| formula | space group | system | theory | remark | result | experimental value |
|---|---|---|---|---|---|---|
| Ca2N2Cl | C2/c, no. 15 | - | HSE06 | - | density of states N(E) averaged over approximately E_F ± 0.2 eV 0.126 states/eV per atom | - |
| Ti3Co2NiSi3 | Cm, no. 8 | (001) in-plane biaxial strain of +1.5% | r2SCAN | - | calculated energy band gap 0.00 eV | - |
| ZrNb2C2 | Immm, no. 71 | - | PET-MAD-S 1.6 (machine-learned potential) | without LO-TO splitting | highest-frequency Γ mode without LO–TO splitting 599 cm⁻¹ | - |
| KTlCl2 | R-3m, no. 166 | - | HSE06 | - | bulk modulus B_0 18 GPa | - |
| Al6N5As | R3 | - | PBEsol | - | directional harmonic mean hole mass ⟨1/m_h*⟩⁻¹ 0.781 m₀ | - |
| TmAuGe | P63mc, no. 186 | - | PBEsol | - | magnetization M 0.49 μB/atom | - |
| AuHgS | Cmcm, no. 63 | - | r2SCAN | - | mean atomic volume 25.0 Å³/atom | - |
| LuFeSi | P4/nmm, no. 129 | - | r2SCAN | - | lowest ω_opt(Γ) (< 0 if imaginary) 99.70 cm⁻¹ | - |
| Fe3Si | Fm-3m, no. 225 | [111] axis strained uniaxially by -4.5% | r2SCAN | - | calculated energy band gap 0.00 eV | unstrained Fe3Si (Fm-3m): band gap 0 eV (metallic, no gap) |
| TiPd2Cu4 | C2/m | - | PET-MAD-S 1.6 (machine-learned potential) | - | mean atomic volume 13.1 Å³/atom | - |
| CaSb4 | P21/c, no. 14 | - | PBEsol | - | mean atomic volume 34.9 Å³/atom | - |
| Cd2HgZnSe4 | Pm | - | Stillinger-Weber (force field) | - | Hill shear modulus 27.53 GPa; isotropic Young's modulus in the Voigt–Reuss–Hill (VRH) scheme 71.07 GPa; Poisson's ratio (Hill) 0.291; longitudinal wave speed c_L in a polycrystal 3.842 km/s; polycrystalline transverse sound velocity 2.087 km/s; Debye characteristic temperature from elastic data 232.5 K | - |